With GGA-PBEsol, we obtain for an ordered WGe0.5Si1.5(010) slab (No. 38) (thickness t = 9.1 Å) a surface energy of 2.34 J/m2.

With r²SCAN, we obtain for a diamond cubic silicon(001) slab (No. 227) (H-terminated 12.2 Å slab) an electron affinity of 3.81 eV.

Calculations on a magnesium silicon nitride(11-20) slab (No. 156) (thickness t = 6.2 Å) with GGA-PBE yield an ionization energy of 5.06 eV.

With GGA-PBEsol, we obtain for neutral boron at an interstitial site (B_i) in Be2YNbSi2 (No. 164) ((0001) biaxial strain ε = +2% (indexed on the ordered crystal's axes), 24 atoms per cell) a largest shift of a host atom of 0.276 Å.

With r²SCAN, we obtain for FeAg (P4/mmm) a net moment of 1.50 μB/atom.

Calculations on the neutral oxygen vacancy (V_O) (site 2 of 2) in beta-potassium carbonate (relative to the pure elements, supercell of 36 atoms) with MACE-MPA-0 (machine-learned potential) yield a defect formation energy of 5.10 eV.

With PET-MAD-S 1.6 (machine-learned potential), we obtain for Ca2AgZn (No. 38) (remark: without LO-TO splitting) a top optical phonon of 174 cm-1.

With GGA-PBEsol, we obtain for CuZnO2 (No. 51) a density of states within about 0.2 eV of the Fermi level of 0.367 states/eV per atom.

Calculations on a titanium monosulfide(10-10) slab (No. 194) (thickness t = 5.6 Å) with r²SCAN yield a work function of 3.97 eV.

With GGA-PBE, we obtain for Au6Cu (R-3m) a volume of 17.2 Å³/atom.

Calculations on a neutral As vacancy (site 2 of 5) in Ga6PAs5 (P3m1) (36-atom cell, from the pure elements) with LDA (remark: doubtful: it includes the strain energy of another functional's geometry) yield a defect formation energy of 3.33 eV.

Calculations on ordered AlSe0.5S0.5 (No. 187) with PBE+D3(BJ) yield a lattice constant a of 3.639 Å and a lattice constant c of 15.97 Å.